DFT results

[HSE06 on r2SCAN geometries] amorphous InGaZnO4 (cooled at 3 K/ps), In atom (neighbours O at 2.01, 2.03, 2.17 and 2.54 Å; H at 1.82 Å; nearest metal Ga at 2.97 Å; 1.62 Å from the defect) at an O vacancy holding one H (charge 0; as H on metal; the missing O was bonded to 2 In, 1 Ga and 1 Zn; nearest metals In at 1.6 Å, Ga at 2.3 Å, Zn at 2.3 Å, In at 2.4 Å and Ga at 3.4 Å) (remark: not checked against measurements; a learned potential made the glass; it may ionize in a larger cell; this method's Ga and In couplings were 30 to 70% too small in two measured radicals; the isotropic part lacks core polarization; this form is never the stable one in HSE06): isotropic ¹¹⁵In hyperfine coupling = -60.9 MHz, principal ¹¹⁵In hyperfine value (smallest in size) = -45.6 MHz, principal ¹¹⁵In hyperfine value (middle in size) = -67.7 MHz, principal ¹¹⁵In hyperfine value (largest in size) = -69.3 MHz